Simulation summary

compound & symmetry & system & functional & remark & result \\
\hline
white tin (Sn) & - & - & r2SCAN+rVV10 & - & D(E) averaged from about 0.4 eV below to about 0.4 eV above E$_{F}$ 0.462 states/eV per atom \\
SnSiO$_{4}$ & Pmn2$_{1}$ & (100)-oriented surface, film 7.4 angstroms in thickness & DFT-LDA & - & computed E$_{g}$ (direct) 0.335 eV \\
BaPbTiSnO6 & Pm & - & optB86b-vdW+U & doubtful & harmonic average of the effective mass of holes over crystal directions 1.436 m_0 \\
HgPbTe$_{2}$ & R3m & 2D sheet, 1L & optB86b-vdW & doubtful & ionization potential (IP) 5.33 eV \\
YH$_{3}$O$_{3}$ & P6$_{3}$ & Ca$_{\mathrm{Y}}$ center, 1 in every 4 substituted & DFT (PBEsol) & doubtful & cell spin magnetic moment 0.425 Bohr magnetons; maximum atom-resolved spin moment 0.034 Bohr magnetons \\
Bi$_{2}$O$_{2}$S & I4/mmm & - & PBE+D3(BJ) & - & computed E$_{g}$ (direct) 1.642 eV \\
WNbS$_{2}$Te$_{2}$ & - & 2D sheet & rSCAN & doubtful & work function Φ 4.97 eV \\
Nb$_{2}$W$_{2}$Se$_{3}$STe$_{4}$ & P3m1 & - & rVV10 & doubtful: the cell and its end members may not have kept one structure & E$_{mix}$ (ref. WNbS$_{2}$Te$_{2}$ and WNbSe$_{2}$Te$_{2}$, both P3m1) 7.154 meV atom⁻¹ \\